DFT results

4Hb-TaS2, +1% (0001) biaxial strain by WC => DOS within ~0.4 eV of E_F 0.541 states/eV per atom
Au3SnBiSb (Cmcm) by PBEsol => DOS within ~0.4 eV of E_F 0.451 states/eV per atom, Hill shear modulus 19.22 GPa, Young's modulus (Voigt–Reuss–Hill average) 53.70 GPa, largest normal-mode wavenumber at the simulation cell's Brillouin-zone center 136.3 cm-1, VRH Poisson's ratio 0.397, longitudinal acoustic velocity (polycrystalline average) 3.030 km/s